First-principles data

Within PBEsol, substitutional Sr on the La site (14-fold site) in monoclinic Sn$_2$RhLa [C2/m] (substitution level 1/8) is found to have a near-Fermi-level density of states (DOS, window half-width ≈ 0.4 eV) of 0.508 states/eV per atom.